| formula | case | theory | remark | lasting energy change (of the relaxed slab and whatever left it, at rest, over the untouched slab and the free projectile) [eV] |
|---|---|---|---|---|
| Si(100)-(2×1), with one OH and one H on each dimer, and every OH on the same side of the row, after 3.4 exchanges per nm² of OH for Cl | one impact of a neutral 25 eV Ar atom, normal incidence, impact parameter 1.39 Å to Cl (1.9 Å above the top) and 1.74 Å to Si (0.1 Å below the top), slab at 0 K | RPBE on r2SCAN geometries | not checked against measurements; a longer run might end differently; one trajectory, not a mean | 2.39 |